First-principles data

5-layer MoS2 with AbA BcB AbA CaC AbA stacking, sites lettered from the bottom, anions in capitals by rev-vdW-DF2 with spin-orbit coupling (remark: not checked against measurements) -> valence band edge E_v at the zone centre relative to the vacuum above the top surface -5.509 eV, fraction of the VBM probability density in layer 1 from the bottom 10 %, fraction of the VBM probability density in layer 2 from the bottom 42 %, fraction of the VBM probability density in layer 3 from the bottom 34 %, fraction of the VBM probability density in layer 4 from the bottom 12 %, fraction of the VBM probability density in layer 5 from the bottom 2 %
bilayer of α-In2Se3-type Ga2Se3 (fourfold side down) on α-In2Se3-type Ga2Se3 (fourfold side up) in AcBbA CbBaC stacking, sites lettered from the bottom, anions in capitals by HSE06 on r2SCAN+rVV10 geometries (remark: not checked against measurements) -> valence band maximum at 0.32 of the way from Γ to M relative to the upper vacuum level -6.623 eV, fraction of the VBM probability density in layer 1 from the bottom 50 %, fraction of the VBM probability density in layer 2 from the bottom 50 %, Γ-point CB edge position vs. top vacuum level -4.972 eV, fraction of the CBM probability density in layer 1 from the bottom 50 %, fraction of the CBM probability density in layer 2 from the bottom 50 %
double-layer α-In2Se3 with an AcBbA lower layer (4-fold side up) and a BcCaB upper layer (4-fold side down), under a vertical pressure of 8 GPa, sites lettered from the bottom, anions in capitals by LDA (remark: not checked against measurements; a layer's own planes slip at some shifts, so it may keep its form only by symmetry; the stacking is a saddle in r2SCAN+rVV10 once the layers' own planes may shear) -> valence band maximum with respect to the top-surface vacuum level -6.621 eV, CBM energy referenced to the top-surface vacuum level -6.051 eV
monolayer HfSe2 on monolayer GaSe (parallel, AbbA CaB stacking), sites lettered from the bottom, anions in capitals, strained to a common lattice by LDA (remark: not checked against measurements) -> valence band maximum with respect to the top-surface vacuum level -5.612 eV, CBM energy referenced to the top-surface vacuum level -5.280 eV
monolayer MoS2 sandwiched between two WS2 monolayers in AbA BcB AbA registry, sites lettered from the bottom, anions in capitals, strained to a common lattice by rev-vdW-DF2 with spin-orbit coupling (remark: not checked against measurements) -> valence band edge E_v at the zone centre relative to the vacuum above the top surface -5.462 eV, fraction of the VBM probability density in layer 1 from the bottom 23 %, fraction of the VBM probability density in layer 2 from the bottom 55 %, fraction of the VBM probability density in layer 3 from the bottom 23 %, conduction band edge E_c at 0.53 of the Γ–K distance from the zone center, relative to the vacuum level on the upper side -4.378 eV, fraction of the CBM probability density in layer 1 from the bottom 24 %
a 5-layer stack of WSe2 in AbA CaC BcB CaC AbA stacking, sites lettered from the bottom, anions in capitals by LDA (remark: not checked against measurements) -> valence band maximum with respect to the top-surface vacuum level -5.143 eV, CBM energy referenced to the top-surface vacuum level -4.166 eV
5-layer stack of WS2 in AbA BcB AbA BcB CbC stacking, sites lettered from the bottom, anions in capitals by LDA (remark: not checked against measurements) -> valence band maximum with respect to the top-surface vacuum level -5.309 eV, CBM energy referenced to the top-surface vacuum level -4.351 eV
5-layer stack of BN in Ab Bc Ca Bc Ca stacking, sites lettered from the bottom, anions in capitals by LDA (remark: not checked against measurements) -> valence band maximum with respect to the top-surface vacuum level -5.838 eV, CBM energy referenced to the top-surface vacuum level -1.825 eV
0°-aligned SnSe2-on-ZrSe2 heterobilayer with AbC-BcA stacking order, sites lettered from the bottom, anions in capitals, strained to a common lattice by LDA (remark: not checked against measurements) -> valence band maximum with respect to the top-surface vacuum level -5.843 eV, CBM energy referenced to the top-surface vacuum level -5.625 eV
bilayer 3R-MoSe2 with stacking sequence AbA-BcB from bottom to top, at -1% biaxial strain, sites lettered from the bottom, anions in capitals by HSE06 on r2SCAN+rVV10 geometries (remark: not checked against measurements) -> valence band edge E_v at the zone centre relative to the vacuum above the top surface -5.674 eV, fraction of the VBM probability density in layer 1 from the bottom 48 %, fraction of the VBM probability density in layer 2 from the bottom 52 %, conduction band edge E_c at 0.55 of the Γ–K distance from the zone center, relative to the vacuum level on the upper side -3.799 eV, fraction of the CBM probability density in layer 1 from the bottom 57 %, fraction of the CBM probability density in layer 2 from the bottom 43 %
4-layer stack of H-MoTe2 in AbA BcB CaC AcA stacking, sites lettered from the bottom, anions in capitals by LDA (remark: not checked against measurements) -> valence band maximum with respect to the top-surface vacuum level -5.004 eV, CBM energy referenced to the top-surface vacuum level -4.260 eV
single-layer SnTe with the SnS-type structure, relaxed from a polar start by r²SCAN (remark: not checked against measurements) -> valence band maximum with respect to the top-surface vacuum level -4.288 eV, CBM energy referenced to the top-surface vacuum level -3.259 eV